Computed values

zinc-blende silicon carbide, -3% biaxial strain in the (001) plane, other dimensions held by EDIP (force field) → lowest optical phonon at the zone centre (negative if imaginary) 1074 cm⁻¹
defect chalcopyrite zinc indium selenide, +2.25% biaxial strain in the (001) plane by DFT-PBEsol → lowest optical phonon at the zone centre (negative if imaginary) 65.72 cm⁻¹